Compound & Symmetry & Method & Result \\
\hline
Tl2SiP2 & Ibam & r2SCAN & ρ 6.46 g/cm3; energy above the lowest-energy combination of other phases 79 meV per atom; atomisation energy per atom 3.16 eV/atom; DOS at the Fermi level 0.17 per eV per atom \\
AuVS2 & R3m & r2SCAN & bulk modulus 77 GPa \\